Simulation summary

The etch step (*O)2SiF2 + HF(g) + NH3(g) → (*O)SiF3 + *OH + NH3(g) (HF breaking the Si-O back bond, with NH3 as the proton's relay; once the site has reacted with 1 HF) on a-SiO2 (1.4 free OH nm⁻²) (at the Si that starts bonded to F at 1.58, F at 1.58, O at 1.59 and O at 1.60 Å, whose 1.60 Å bond breaks, 1.45 nm² cell) was studied in r²SCAN+rVV10 (remark: one patch of a glass that a learned potential made; one site of one small amorphous model; the surface is metastable, as it has a lower form), where its change in perpendicular dipole moment per cell from the starting surface to the end of the step (positive towards the vacuum, any evolved gas removed) equals 0.08 e Å.
Within r²SCAN+rVV10, the reaction O-H* + Cu(hfac)(vtms) → O-Cu(vtms)* + Hhfac (first ligand exchange; vtms = vinyltrimethylsilane) on hydroxylated Al2O3(0001) of the α phase, with 15.3 bridging OH groups per nm² (1.37 nm² cell) is found to have a post-step minus pre-step surface dipole moment per cell (outward positive, any released gas excluded) of 0.00 e Å.
Within r²SCAN+rVV10, the reaction Zn(C2H5)2(g) → ZnC2H5* + C2H5* (dissociative adsorption; ZnC2H5 goes to the N atom and C2H5 to the Al atom) at two bonded surface atoms (bare Al and bare N) on bare AlN (10-10) surface (1.23 nm² cell) is found to have a Δμ⊥ of the cell (outward), products adsorbed relative to the surface before the step of 0.12 e Å.
A neutral In atom on Si's site in H-terminated Si(001)-(2×1) under −3.0% biaxial strain (2.22 nm² cell) was studied in r²SCAN+rVV10, where its change in the cell's outward dipole (with In in the sixth atomic layer, from the slab with In in the ninth atomic layer) equals 0.02 e Å and its change in the cell's outward dipole (with In in the top atomic layer, without that site's H, from the slab with In in the ninth atomic layer) equals 0.14 e Å.
Within r²SCAN+rVV10, the reaction PH2* + H* → PH* + H2(g) (elimination from an adsorbed fragment; the group's H leaves with the other site's H) at two bonded surface atoms (Ge-PH2 and Ge-H) on otherwise hydrogen-covered (110) surface of silicon (1.25 nm² cell) is found to have a μz(TS) − μz(initial surface) per cell with z pointing out of the surface of -0.09 e Å, a q_Hirshfeld(reacting Ge) at the TS of 0.06 e and a q_Hirshfeld(reacting P) at the TS of 0.01 e.
Within r²SCAN+rVV10, the reaction P2(g) → P2* (adsorption of a growth species) on clean AlAs(001)-c(4×4)β (1.28 nm² cell) (remark: a bond of the slab itself opens) is found to have a change in the cell's outward dipole (with the molecule adsorbed, from the slab before adsorption) of -0.05 e Å.
The etch step F(g) → F (on the site's own Ge), with none of the surface's bonds parted (the first reaction of F• near the Ge-Ge back bond of (*Ge)3GeCl) on Cl-covered Ge(111) with one adatom bound to each topmost Ge (1.25 nm² cell) was studied in r²SCAN+rVV10 (remark: a state is metallic, and so sensitive to the k-mesh), where its change in surface-normal dipole per cell with products adsorbed vs. the pre-reaction surface (outward positive) equals -0.07 e Å.
The reaction PH3(g) + Cl* → PH2* + HCl(g) (exchange with a surface group; the molecule's H atom bonds to the surface group's Cl atom, and the rest of the molecule stays on the surface) at a surface Ga atom on (110)-oriented GaP surface, otherwise free of adsorbates (a neighbouring P bears H, 1.25 nm² cell) was studied in r²SCAN+rVV10 (remark: the saddle may be that of another motion), where its μz(TS) − μz(initial surface) per cell with z pointing out of the surface equals 0.32 e Å.
The reaction O-H* + Si2H6 → O-SiH3* + SiH4 (first ligand exchange) on hydroxylated monoclinic HfO2(-111) surface bearing 2.3 terminal OH and 2.3 bridging OH per nm² (1.31 nm² cell) was studied in r²SCAN+rVV10, where its post-step minus pre-step surface dipole moment per cell (outward positive, any released gas excluded) equals -0.08 e Å.